r2SCAN+D3(BJ)-ATM run on SrSeO4 [Cmcm], (100) surface, 11.2 Å film finished: ionization energy = 7.83 eV
SevenNet-0 (machine-learned potential) run on tetragonal LaYMg4Cd2 [#123] finished: shear modulus (Hill average) = 10.66 GPa, Young's modulus (Hill average) = 29.73 GPa, elastic constant C11 = 65.62 GPa, elastic constant C12 = 33.01 GPa, elastic constant C13 = 43.58 GPa, elastic constant C33 = 54.42 GPa
r2SCAN+D3(BJ)-ATM run on triclinic SnAu2F8 [#2], free-standing 2D crystal, 1 layer (remark: doubtful) finished: mean electron effective mass = 2.58 m_e
PET-OMat-S (machine-learned potential) run on hexagonal TiPtAl [#194], neutral Ti vacancy defect (v_Ti), 36-atom cell, from the pure elements finished: formation energy = 1.87 eV
vdW-DF-C09 run on triclinic SnTa2Te6 [#2] finished: density of states within about 0.4 eV of the Fermi level = 0.516 states/eV per atom
HSE run on ScSb [P63/mmc], neutral Sc-on-Sb antisite (site 2 of 2), 32-atom cell finished: density of states within about 0.4 eV of the Fermi level = 0.332 states/eV per atom
LAK run on trigonal CdAl2SnO6 [#164], Ag atom occupying a Cd lattice site (Ag_Cd), 1 in 4 (remark: doubtful: the moment doesn't fit the electron count, so bands are partly filled on this k-mesh) finished: net spin moment of the cell = 1.162 μB, largest spin moment on one atom = 0.558 μB
r²SCAN run on MgNbCo2 [P4/mmm], (110) surface, 6.4 Å film (remark: doubtful: it includes the strain energy of another functional's geometry) finished: surface energy = 2.10 J/m2